When rhombohedral RuNi2Cu2 in R-3m is calculated with rMS-RPBEl, the density of states N(E) averaged over approximately E_F ± 0.2 eV is 0.800 states/eV per atom. We ran optB88-vdW on tetragonal FeIr2Rh(100) surface in I-4m2 (film 3.8 angstroms in thickness) and found that its net magnetic moment μ is 0.9 μB/atom. We ran HISS on GaAl3P3As in P3m1 and found that its calculated band gap E_g is 2.5 eV. We ran PBEsol on a neutral cobalt-on-rhodium antisite in tetragonal Rh4Co in I4/m (30-atom cell, Co-rich growth conditions) and found that its formation energy E_f is 0.3 eV. When the (100) surface of CuNb2O6 in P-1 (3.6 Å film) is calculated with HLE16 (remark: not the ground state), the net magnetic moment μ is 0.1 μB/atom. We ran r2SCAN on a bismuth-for-selenium substitution (site 2 of 4) in rhombohedral Zn7S3Se4 in R3m (1/12 substitution) and found that its substitution energy E_sub is 3.3 eV. When a bismuth-for-titanium substitution (7-fold site) in tetragonal Ti5Se4 in I4/m (x_Bi = 10%) is calculated with HISS, the density of states N(E) averaged over approximately E_F ± 0.4 eV is 0.392 states/eV per atom. We ran r2SCAN on a sodium-for-lead substitution (site 4 of 4) in triclinic Pb7STe6 in P-1 (1/14 substitution) and found that its substitution energy E_sub is -0.5 eV.